Simulation summary

formula; system; functional; remark; result
SiO2(101) (α-cristobalite, 4.9 single silanols/nm²); "reaction O-GaEt2* + H2 → O-GaHEt* + C2H6 (co-reactant's ligand exchange; following O-H* + GaEt3 → O-GaEt2* + C2H6; the grafted Ga is bonded to one O and one OH of the surface), 1.63 nm² cell"; transition-state theory on HSE06-D3(BJ)//r2SCAN+rVV10 with a CCSD(T) cluster correction; r2SCAN+rVV10 missed its lab check on barriers; "log10 of the pseudo-first-order rate constant (s⁻¹) for reaction of a free site with the gas at 1 Torr and 100 °C -22.3; log10 of the pseudo-first-order rate constant (s⁻¹) for reaction of a free site with the gas at 1 Torr and 200 °C -16.6; log10 of the pseudo-first-order rate constant (s⁻¹) for reaction of a free site with the gas at 1 Torr and 300 °C -12.9; log10 of the pseudo-first-order rate constant (s⁻¹) for reaction of a free site with the gas at 1 Torr and 400 °C -10.3"
amino-functionalized (001) facet of monoclinic-phase HfO2, carrying 3.8 NH2 bridges and 3.8 OH bridges per nm²; "surface Hf atom (bonded to 6 O, and to O of the adsorbate; 1.6 Å below the adsorbate-free surface's top heavy atom) beside reacted HCOOH (split into CHO2 (on Hf) and H (on N)), coverage 0.95 per nm²"; HSE06 ΔSCF on r2SCAN+rVV10 geometries; "its lab check passed, but had no case like this; the surface is metastable, as it has a lower form; other products may be lower; less sure for a transition metal in a compound"; Hf 4f7/2 core-level shift with respect to the substrate line 0.12 eV